We ran transition-state theory on r²SCAN+rVV10 on the reaction O-H* + Hf(OtBu)4 → O-Hf(OtBu)3* + tBuOH (Hf(OtBu)4 = tetrakis(tert-butoxo)hafnium) at a full inhibitor layer of butanethiol (bound by BuSH + OH* → C4H9S* + H2O; 3.3 per nm²), less one molecule per cell, on amorphous HfO2 with 6.7×10¹⁴ OH/cm² (10 Pa gas pressure, 1.19 nm² cell) (remark: not checked against measurements; an unconfirmed saddle; one patch of a glass that a learned potential made; with estimated vibrations) and found that its log10(k_rev/s⁻¹) at 250 °C is 11.6 and its log10 of the reactive uptake coefficient at 250 °C is -3.7.

We ran transition-state theory on r²SCAN+rVV10 on the reaction Zr(NMe2)4 → C8H23N4Zr* + H* (by C-H scission, on the surface's metal atoms; Zr(NMe2)4 = tetrakis(dimethylamido)zirconium) at a full inhibitor layer of aniline (bound by aniline → C6H6N* + ½ H2; 4.5 per nm²) on bare TiN(100) (1.78 nm² cell, gas at 10 Pa) (remark: not checked against measurements; a higher saddle may lie on the way; an unconfirmed saddle; with estimated vibrations) and found that its log10(k_rev/s⁻¹) at 250 °C is 7.8 and its log10 of the reactive uptake coefficient at 250 °C is -33.6.

We ran transition-state theory on optB88-vdW//r²SCAN+rVV10 on the reaction HfCp(NMe2)3 → C11H22HfN3* + H* (by C-H scission; HfCp(NMe2)3 = (cyclopentadienyl)tris(dimethylamido)hafnium) at a full inhibitor layer of butanal (bound by butanal → C4H7O* + ½ H2; 4.0 per nm²) on clean W(110) (10 Pa gas pressure, 1.48 nm² cell) (remark: not checked against measurements; a product has no bond to the surface, and might desorb; with estimated vibrations) and found that its log10(k_rev/s⁻¹) at 250 °C is -1.0.

We ran transition-state theory on optB88-vdW//r²SCAN+rVV10 on the reaction MoOCl4 → MoCl4* + O* at a full inhibitor layer of butanal (bound by butanal → C4H7O* + ½ H2; 5.9 per nm²) on bare Mo(110) (1.54 nm² cell, gas at 10 Pa) (remark: not checked against measurements; a product has no bond to the surface, and might desorb; an unconfirmed saddle; each molecule is taken to wait as the bound ion; its electronic state is in doubt; with estimated vibrations) and found that its log10(k_rev/s⁻¹) at 400 °C is -1.0.